DFT results

formula, case, theory, remark, length of the O–Zn bond [Å], length of the O–Ga bond [Å], O–Al bond length to the adsorbate [Å]
non-crystalline InGaZnO4 carrying 6.9 OH per nm² of surface, "surface O atom (bonded to Zn and Ga, and to Al of the adsorbate; 0.4 Å below the adsorbate-free surface's top heavy atom) beside intact adsorbed AlMe2(OiPr), surface coverage 0.86 nm⁻²", r2SCAN+rVV10, "one small patch, and a learned potential made the glass; the surface is metastable, as it has a lower form; a bond of the surface opens", 1.90, 1.93, 1.78